Calculated properties

## Ba3(BO3)P in P63/mmc
r2SCAN meta-GGA results
net magnetic moment: 0.00 μB per atom

## ErHgIn2 in Cmcm
r²SCAN+rVV10 results
remark: 4f moments left out
net magnetic moment: 0.00 μB per atom